When Co substituting for Ni in Ta3Ni (Pm-3n) (1 in 8) is calculated with LDA, the DOS near EF (about ±0.4 eV) is 0.989 states/eV per atom.
When BaLa2Co (R-3m) is calculated with r²SCAN, the ΔHf is 0.0 eV/atom.
When a Se_Ag center (5-fold site) in Ag6SiSO8 (I41/amd) (1/12 substitution) is calculated with HSE06, the calculated HOMO-LUMO gap is 1.070 eV, the net μ_spin per cell is 1 μ_B and the maximum atom-resolved spin moment is 0.273 μ_B.
We ran PET-OMAD-S (machine-learned potential) on a (110) slab of HgS (P42/mnm) (film 12.7 angstroms in thickness) and found that its surface energy γ is 0.2 J m⁻².
We ran PET-OMat-S (machine-learned potential) on Fe4Al3Si (P4/mmm) and found that its lowest Γ-point phonon frequency excluding acoustic modes (imaginary reported as negative) is 128.5 1/cm.
When the (100) surface of HgP2 (Pna21) (19.6 Å film) is calculated with HISS, the calculated band gap is 2.1 eV.
We ran optB88-vdW on a (11-20) slab of In5Te2Se2S (R3m) (film 8.3 angstroms in thickness) and found that its calculated band gap is 0.0 eV.
When the (110) surface of MnAu2Zn (Fm-3m) (4.4 Å film) is calculated with PBEsol+DMFT, the maximum long-time d-shell magnetic moment in the paramagnetic phase is 3.936 μ_B and the maximum instantaneous local moment of a d shell is 3.994 μ_B.
We ran HSE06 on Zn substituting for In in AuInSn (F-43m) (1 in 8) (remark: doubtful) and found that its DOS near EF (about ±0.4 eV) is 0.272 states/eV per atom.
When FrVTe2 (C2/c) is calculated with v2-sregTM, the net magnetization is 0.5 Bohr magnetons per atom.
We ran SevenNet-0 (machine-learned potential) on a (001) slab of ZnVO3 (Pnma) (film 10.1 angstroms in thickness) and found that its surface energy γ is 0.8 J m⁻².
When Ca4H3F5 (P-43m) is calculated with HSE06, the median of the energy distribution of optical transitions is 12.09 eV and the E_mix (ref. CaF2 and CaH2, both Fm-3m) is 8.750 meV atom⁻¹.
We ran HSE06 on a Ge_Ir center in Nb3Ir (Pm-3n) (1/8 substitution) and found that its DOS near EF (about ±0.4 eV) is 0.516 states/eV per atom.
When a H_i^{×} center in KIBr6 (P-1) (periodic cell with 24 atoms) is calculated with r²SCAN, the largest host-atom relaxation distance is 0.932 angstrom.
When a Va_Se^{×} center (site 3 of 7) in a sheet of Hf2Ti2Se7Te (periodic cell with 36 atoms) is calculated with HSE06, the DOS near EF (about ±0.4 eV) is 0.235 states/eV per atom.
We ran PBEsol on the (11-20) surface of ScVB4 (P6/mmm) (4.5 Å film) and found that its DOS near EF (about ±0.2 eV) is 0.679 states/eV per atom.
We ran HSE06 on SnGe4Se2Te3 (R3m) and found that its calculated largest eigenvalue gap in the neighborhood of the Fermi level is 0.271 eV and its calculated HOMO-LUMO gap is 0.271 eV.
When a (11-20) slab of InGaAl3P5 (R3m) (film 3.9 angstroms in thickness) is calculated with LAK, the valence band maximum below the vacuum level is 6.2 eV.
We ran vdW-DF2 on a (010) slab of Sc3Rh (Pnma) (film 12.6 angstroms in thickness) and found that its workfunction is 2.3 eV.
When In3AlAs4 (P-4m2) is calculated with r²SCAN, the calculated largest eigenvalue gap in the neighborhood of the Fermi level is 0.595 eV and the calculated HOMO-LUMO gap is 0.595 eV.
When Zr5RuFe4 (P4/mmm) is calculated with MS0, the net magnetization is 0.0 Bohr magnetons per atom.
We ran PBEsol on Pb4SSeTe2 (Cm) and found that its lattice constant a is 14.62 angstrom, its unit cell dimension b is 4.398 angstrom, its cell parameter along the c axis is 7.583 angstrom, its volumetric mass density is 8.258 g/cm3, its average distance from each atom to its closest neighbor is 3.050 angstrom and its conventional unit-cell parameter β is 99.77 degrees.
We ran N12 on KNOF2 (Pnma) (remark: doubtful: it includes the strain energy of another functional's geometry) and found that its ΔHf is -1.3 eV/atom.
When a Pt_Ni center in Ru3IrNiAl5 (P4mm) (1/4 substitution) is calculated with optB88-vdW, the DOS near EF (about ±0.4 eV) is 0.483 states/eV per atom.
We ran GAM on Cd substituting for In in InGa3N2Sb2 (C2) (1 in 4) and found that its DOS near EF (about ±0.4 eV) is 0.201 states/eV per atom.
We ran r²SCAN on a thin (10-11)-oriented layer of MgSnP (~8 Å thick, indexed on the ordered crystal's axes) and found that its DOS near EF (about ±0.2 eV) is 0.432 states/eV per atom.
When a Va_Ag^{×} center in Au2AgTe4 (C2/c) (periodic cell with 28 atoms) is calculated with HSE06, the DOS near EF (about ±0.4 eV) is 0.381 states/eV per atom.
When a Si_C center in Rb2CN2 (C2/m) (1/7 substitution) is calculated with HSE06, the calculated largest eigenvalue gap in the neighborhood of the Fermi level is 2.910 eV and the calculated HOMO-LUMO gap is 2.910 eV.
When a Rh_Pd^{×} center in RhPdCu6 (P4/mmm) (32 atoms per supercell, pure elements as reference) is calculated with MACE-MPA-0 (machine-learned potential), the defect formation energy is 0.6 eV.
We ran r²SCAN on a (11-20) slab of InSnSb (P63mc) (film 8.5 angstroms in thickness) and found that its surface energy γ is 0.4 J m⁻².
When CsNa2Bi (P-3m1) is calculated with PBEsol, the lowest Γ-point phonon frequency excluding acoustic modes (imaginary reported as negative) is 27.26 1/cm.
When a (11-20) slab of TiTaCN (R3m) (film 6.1 angstroms in thickness) is calculated with PBEsol, the surface energy γ is 3.3 J m⁻².